DFT results

An O atom (bonded to 3 In and 1 Zn at 2.03 to 2.29 Å) in underdense amorphous InGaZnO4 of density 5.24 g/cm³ (defect-free, melt-quenched sample 6) was studied in r2SCAN with semicore states (remark: such values missed their lab check; a learned potential made the glass), where its nuclear quadrupole coupling constant C_Q of ¹⁷O equals -2.64 MHz.